First-principles data

- RbTlZn₂P₂ (space group P3̄m1): DFT-PBEsol elastic constant C33 55.24 GPa, elastic constant C44 19.01 GPa, Poisson's ratio (Hill average) 0.243, longitudinal speed of sound in a polycrystal 3.815 km/s, transverse speed of sound in a polycrystal 2.222 km/s, elastic Debye temperature 254.2 K
- Zr₆SnBi₂ (space group P6̄2m): DFT-r2SCAN elastic constant C33 151.4 GPa, elastic constant C44 50.40 GPa, Poisson's ratio (Hill average) 0.319, longitudinal speed of sound in a polycrystal 4.454 km/s, transverse speed of sound in a polycrystal 2.296 km/s, elastic Debye temperature 266.4 K
- Pd₅AuSb (space group P4/mmm): DFT-r2SCAN elastic constant C33 192.2 GPa, elastic constant C44 61.00 GPa, Poisson's ratio (Hill average) 0.380, longitudinal speed of sound in a polycrystal 4.215 km/s, transverse speed of sound in a polycrystal 1.854 km/s, elastic Debye temperature 242.0 K
- Ti₅Mo (space group P3̄m1), lattice parameters set to V₅Mo values: DFT-PBEsol elastic constant C33 287.5 GPa, elastic constant C44 39.09 GPa, Poisson's ratio (Hill average) 0.458, longitudinal speed of sound in a polycrystal 6.219 km/s, transverse speed of sound in a polycrystal 1.732 km/s, elastic Debye temperature 248.2 K
- Y4AlS3 (space group I4/mmm): HSEsol elastic constant C33 210.7 GPa, elastic constant C44 37.40 GPa, Poisson's ratio (Hill average) 0.233, longitudinal speed of sound in a polycrystal 5.904 km/s, transverse speed of sound in a polycrystal 3.482 km/s, elastic Debye temperature 410.5 K
- LaW₂SiGeC (space group P4mm): DFT-HSE06 elastic constant C33 300.1 GPa, elastic constant C44 99.63 GPa, Poisson's ratio (Hill average) 0.231, longitudinal speed of sound in a polycrystal 5.819 km/s, transverse speed of sound in a polycrystal 3.440 km/s, elastic Debye temperature 445.8 K
- Sr2LaTaO6 (space group R-3), on the lattice of Ba2LaTaO6: DFT-r2SCAN elastic constant C33 172.1 GPa, elastic constant C44 46.53 GPa, Poisson's ratio (Hill average) 0.280, longitudinal speed of sound in a polycrystal 5.257 km/s, transverse speed of sound in a polycrystal 2.906 km/s, elastic Debye temperature 381.0 K
- KHF₂ (space group R3̄m): DFT-PBEsol elastic constant C33 46.38 GPa, elastic constant C44 2.92 GPa, longitudinal speed of sound in a polycrystal 4.004 km/s
- Sr4Au3Sb (space group I4/mmm): DFT-HSE06 elastic constant C33 67.09 GPa, elastic constant C44 17.96 GPa, Poisson's ratio (Hill average) 0.281, longitudinal speed of sound in a polycrystal 2.942 km/s, transverse speed of sound in a polycrystal 1.625 km/s, elastic Debye temperature 174.1 K
- kawazulite (Bi₂SeTe₂): optB88-vdW elastic constant C33 33.42 GPa, elastic constant C44 17.77 GPa, Poisson's ratio (Hill average) 0.252
- Zr₂V₂C₃N (space group R3̄m): DFT-HSE06 elastic constant C33 523.6 GPa, elastic constant C44 207.3 GPa, Poisson's ratio (Hill average) 0.223, longitudinal speed of sound in a polycrystal 9.043 km/s, transverse speed of sound in a polycrystal 5.402 km/s, elastic Debye temperature 812.1 K
- GeBr₂ (space group P3̄m1): vdW-DF-C09 elastic constant C33 29.72 GPa, elastic constant C44 10.85 GPa, Poisson's ratio (Hill average) 0.277